formula, case, functional, remark, Maxwellian electron-impact ionization rate coefficient at Te = 2 eV [m³/s], Maxwellian electron-impact ionization rate coefficient at Te = 3 eV [m³/s], Maxwellian electron-impact ionization rate coefficient at Te = 5 eV [m³/s], Maxwellian electron-impact ionization rate coefficient at Te = 10 eV [m³/s]
gaseous FCO, name: fluoroformyl radical, binary-encounter-Bethe (BEB) theory on G0W0 levels//ωB97X-D3(BJ), not checked against measurements, 2.2e-17, 2.6e-16, 2.5e-15, 1.8e-14
gaseous TiF2(OH), name: difluoro(hydroxo)titanium, binary-encounter-Bethe (BEB) theory on G0W0 levels//ωB97X-D3(BJ), not checked against measurements, 9.7e-17, 8.9e-16, 6.8e-15, 4.2e-14